Simulation summary

At the HSE level, KNaCdTe2 (Cmc2_1) shows a calculated E_g (direct) of 2.11 eV.

At the HSE level, CdMoTeO6 (P-421m) shows a calculated E_g (direct) of 4.48 eV and a bandgap calculated with spin–orbit coupling (SOC) of 4.36 eV. As measured, it has a band gap of 3.59 eV (tetragonal).

According to HSE, MgZn2SnPN5 (P2_1) has a calculated E_g (direct) of 3.09 eV and a bandgap calculated with spin–orbit coupling (SOC) of 3.01 eV.

According to HSE, LiAlTe2 (I-42d) has a calculated E_g (direct) of 3.08 eV and a bandgap calculated with spin–orbit coupling (SOC) of 2.84 eV.

At the HSE level, Cs2Rb2BaSrTh2O8 (P2) shows a calculated E_g (direct) of 4.40 eV and a bandgap calculated with spin–orbit coupling (SOC) of 4.17 eV.

At the HSE level, Na2SiS3 (Cmc21) shows a calculated E_g (direct) of 4.29 eV.

According to HSE, YCoC2 (P41) has a calculated E_g (direct) of 1.11 eV.

At the HSE level, Sr2TaO4Cl (Pbcm) shows a calculated E_g (direct) of 5.81 eV and a bandgap calculated with spin–orbit coupling (SOC) of 5.79 eV.

According to HSE, CuHg2PCl2 (I4_1/amd) has a calculated E_g (direct) of 2.42 eV, a theoretical density of 5.35 g/cm3 and a decomposition energy ΔE_d (compound minus competing phases) of 32 meV atom⁻¹.

At the HSE level, Ac9Sb4As2N3 (Pnma) shows a calculated E_g (direct) of 0.71 eV.

According to HSE, CrAsO4 (Cmcm) has a calculated E_g (direct) of 3.96 eV.

At the HSE level, InIrS3 (R3m) shows a calculated E_g (direct) of 2.06 eV and a bandgap calculated with spin–orbit coupling (SOC) of 1.65 eV.